First-principles data

C (Fd-3m), S on C's site, net spin 0 μB at charge +2 and 1 μB at charge +1
functional: DD-r2SCAN
remark: such values missed their lab check
emission width at 0 K (electron capture at charge +2): 0.35 eV
emission width at 0 K (hole capture at charge +1): 0.47 eV

A-type lanthanum oxide, Ni replacing La (NiLa), spin-polarized, total moment 2 μB at charge state -1 and 1 μB at charge state -2, not the lowest-energy structure but a metastable one at charge state -1
functional: hybrid DFT (HSE06)
remark: it has rearranged away from the named sites; such values missed their lab check
emission width at 0 K (electron capture at charge -1): 0.47 eV

alpha-quartz silica (P3221), Cu–C complex (Cu_i–C_O), spin-polarized, total moment 1 μB at charge state -2 and 0 μB at charge state -3, not the lowest-energy structure but a metastable one at charge state -2
functional: HISS
remark: one charge is never the lowest (negative U); an unsure charge correction; such values missed their lab check
emission width at 0 K (electron capture at charge -2): 0.69 eV
emission width at 0 K (hole capture at charge -3): 0.68 eV

diamond cubic Si (Fd-3m), Ga on Si's site next to Zn on Si's site, net spin 1 μB at charge 0 and 0 μB at charge -1
functional: DD-r2SCAN
remark: depends on the cell's size; such values missed their lab check
emission width at 0 K (electron capture at charge 0): 0.11 eV
emission width at 0 K (hole capture at charge -1): 0.05 eV

cubic yttrium oxide, Si replacing Y (SiY), Y site type: 6 × O at mean 2.28 Å, spin polarization 1 μB at q = 0 and 0 μB at q = -1, metastable minimum used for q = 0
functional: DFT (r2SCAN)
remark: it has rearranged away from the named sites; one charge is never the lowest (negative U); the host also self-traps holes; such values missed their lab check
emission width at 0 K (hole capture at charge -1): 0.59 eV

monoclinic hafnium oxide (P21/c), H–Sn complex (H_i–Sn_Hf), spin-polarized, total moment 1 μB at charge state 0 and 0 μB at charge state -1, not the lowest-energy structure but a metastable one at charge state -1
functional: DD-r2SCAN
remark: one charge is never the lowest (negative U); such values missed their lab check
emission width at 0 K (electron capture at charge 0): 0.57 eV

theta-alumina (C2/m), missing Al atom (VAl), Al site type: 4 × O at mean 1.77 Å, spin polarization 2 μB at q = -1 and 1 μB at q = -2, metastable minimum used for q = -2
functional: hybrid DFT (HSE06)
remark: such values missed their lab check
emission width at 0 K (hole capture at charge -2): 0.67 eV

β-silicon nitride (P63/m), P–Ge complex (PSi–GeSi), spin-polarized, total moment 1 μB at charge state 0 and 0 μB at charge state -1, not the lowest-energy structure but a metastable one at charge state -1
functional: HISS
remark: one charge is never the lowest (negative U); such values missed their lab check
emission width at 0 K (hole capture at charge -1): 0.69 eV

c-boron nitride, vanadium replacing B, N↑ − N↓ equivalent to 0 μB at q = +2 and 1 μB at q = +1
functional: hybrid DFT (HSE06)
remark: such values missed their lab check
emission width at 0 K (electron capture at charge +2): 0.63 eV

bixbyite indium oxide (Ia-3), Os replacing In (OsIn), In site type: 6 × O at mean 2.19 Å, spin polarization 2 μB at q = +3 and 3 μB at q = +2, metastable minimum used for q = +2
functional: HISS
remark: such values missed their lab check
emission width at 0 K (electron capture at charge +3): 0.56 eV

monoclinic gallium oxide, vacancy–Mg complex (VGa–MgGa), on the 4-fold O-coordinated Ga site (mean Ga–O 1.84 Å) and the 6-fold O-coordinated Ga site (mean Ga–O 2.00 Å), magnetic moment 1 μB in the +1 charge state and 2 μB in the 0 state, metastable configuration for charges +1 and 0
functional: hybrid DFT (HSE06)
remark: the same atoms are lower as another defect; may be a broken-symmetry spin state; one charge is never the lowest (negative U); the pair isn't bound at some charges; such values missed their lab check
emission width at 0 K (electron capture at charge +1): 0.53 eV

zinc-blende InP (F-43m), P on In's site, net spin 0 μB at charge +2 and 1 μB at charge +1
functional: DD-r2SCAN
remark: such values missed their lab check
emission width at 0 K (electron capture at charge +2): 0.13 eV
emission width at 0 K (hole capture at charge +1): 0.22 eV